amorphous In-Ga mixed oxide with a molar In-to-Ga ratio of 3:1, In atom (with a share of the trapped electrons; neighbours O at 2.11, 2.15 and 2.17 Å; nearest metal In at 2.71 Å; 2.01 Å from the defect) at an O vacancy holding one H (charge -1; as H on metal; the missing O was bonded to 2 In and 1 Ga; nearest metals In at 2.0 Å, In at 2.0 Å, In at 3.4 Å, In at 3.4 Å and In at 3.5 Å) by DFT-r2SCAN (remark: not checked against measurements; a learned potential made the glass; metals trap two of the electrons, and in HSE06 such forms are almost never as stable as charge +1; without the cell's charged background, about 0.2 eV higher per unit of positive charge; with the core hole its sign may differ) -> In 1s binding energy shift in the initial-state approximation, relative to the In mean in the pristine film 0.36 eV, initial-state In 1s core-level shift (CLS) from the same atom's binding energy in the pristine structure 0.17 eV
polar orthorhombic Hf₀.₅Zr₀.₅O₂ (space group 29) with cation-site Pb at 9.38% and compensating O vacancies on 4.69% of the O sublattice, σ = 0, Zr₁₅Hf₁₄Pb₃O₆₁ SQS (one configuration), lowest path found for P reversal of 32 f.u., no constraint on the path by r²SCAN+rVV10 (remark: not checked against measurements) -> ferroelectric switching energy barrier 41.3 meV per formula unit
CH₃ on clean W(110), adsorbed without dissociation, 0.88/nm² by r²SCAN+rVV10 -> shortest C-W bond length between adsorbate and surface 2.27 angstrom, shortest H-W bond length between adsorbate and surface 2.21 angstrom, largest change in C-H bond length on adsorption 0.046 angstrom
gas-phase dissociation SnMe3(NEt2)⁻ → SnMe3 + NEt2⁻ by ωB97M-V//ωB97X-D3(BJ) (remark: not checked against measurements; the ion is at best metastable) -> 0 K dissociation energy 1.52 eV
the aqueous conversion of [PbCl2(H2O)] (trigonal pyramidal, singlet) to [PbCl2] (bent, singlet), balanced by liquid water by ωB97M-V/SMD//B3LYP-D4 with no outer waters (remark: not checked against measurements) -> standard-state Gibbs free energy change (25 °C) 9.4 kJ mol⁻¹
amorphous In-Zn mixed oxide with a molar In-to-Zn ratio of 1:1, O atom (bonded to 1 In and 3 Zn at 1.91 to 2.21 Å), defect-free, melt-quenched sample 4 by HSE06 on r²SCAN geometries (remark: such values missed their lab check; a learned potential made the glass) -> NQCC C_Q for ¹⁷O 2.35 MHz
monoclinic InGaZnO₄ (No. 10), V(Ga) center, ordered cations, spin moment of 1 μB in the -2 charge state and 0 μB in the -3 charge state by DFT-r2SCAN (remark: one charge is never the lowest (negative U); the same atoms are lower as another defect; less sure for a partly filled level; this method missed its lab check) -> (2−/3−) triple acceptor level above the valence band 0.98 eV, (2−/3−) triple acceptor level below the conduction band 0.81 eV
amorphous phase of In-Ga-Zn-O with 4:2:3 cation stoichiometry, O atom (bonded to 2 In and 2 Zn; 2.62 Å from the defect) at an O vacancy holding one H (charge -1; as H on metal; the missing O was bonded to 3 In and 1 Zn; nearest metals In at 1.9 Å, In at 2.2 Å, In at 2.2 Å, In at 2.4 Å and Zn at 2.9 Å) by DFT-r2SCAN (remark: not checked against measurements; a learned potential made the glass; it may ionize in a larger cell; metals trap two of the electrons, and in HSE06 such forms are almost never as stable as charge +1; without the cell's charged background, about 0.2 eV higher per unit of positive charge; with the core hole its sign may differ) -> O 1s binding energy shift in the initial-state approximation, relative to the O mean in the pristine film 0.07 eV, initial-state O 1s core-level shift (CLS) from the same atom's binding energy in the pristine structure -0.19 eV
NH₂⁻ + Mg(NH₂) fragmentation channel of gas-phase Mg(NH₂)₂⁻ by ωB97M-V//ωB97X-D3(BJ) (remark: not checked against measurements) -> 0 K dissociation energy 3.04 eV
clean (0001) facet of Ru, reaction Ru(chd)(CO)3 → C9H7O3Ru* + H* (by C-H scission; Ru(chd)(CO)3 = tricarbonyl(1,3-cyclohexadiene)ruthenium) at a full inhibitor layer of acetylacetone (enol) (bound by Hacac → C5H7O2* + ½ H2; 2.5 per nm²), less one molecule per cell,, slab cell with a surface area of 1.57 nm² by r²SCAN+rVV10 (remark: not checked against measurements) -> ETS − E(separated reactants) -1.86 eV, energy barrier with respect to the adsorbed state 1.34 eV, increase in TS energy caused by the inhibitor, relative to the uninhibited surface, each at its best site 1.12 eV, ΔEr for forming the adsorbed products from the non-interacting reactants -2.62 eV
SnO₂:P (P42/mnm, 4.17% of the Sn sublattice, [P] = 1.1×10²¹ cm⁻³), periodic dopants in charge state q = 0, undoped lattice parameters from r2SCAN, w/o SOC by LAK on r²SCAN geometries (remark: the same calculation in HSE06 missed its lab check) -> calculated doped-minus-undoped band gap difference using the host-like band edges -0.354 eV
amorphous In-Ga oxide (In:Ga = 1:2), Ga atom (bonded to 4 O and 1 H; to 5 O without the defect; 1.82 Å from the defect) at an O vacancy holding one H (charge +1; as H on metal; the missing O was bonded to 4 Ga; nearest metals Ga at 1.8 Å, Ga at 2.0 Å, Ga at 2.2 Å, Ga at 2.2 Å and Ga at 3.3 Å) by LAK on r²SCAN geometries (remark: such values missed their lab check; a learned potential made the glass) -> ⁷¹Ga quadrupolar coupling constant C_Q -14.9 MHz